Calculated properties

When tris(cyclopentadienyl)lanthanum adsorbed on amorphous Si₃N₄, surface groups: 4.3 NH₂/nm² + 4.3 NH/nm² (1.16 nm² cell) is calculated with r²SCAN+rVV10 (remark: one patch of a glass that a learned potential made; the slab has a lower form), the shortest distance from the molecule's La to the surface's N is 2.73 Å, the elongation of the molecule's most stretched La-C bond on adsorption is 3 % and the net Bader charge of the adsorbed molecule is -0.05 e.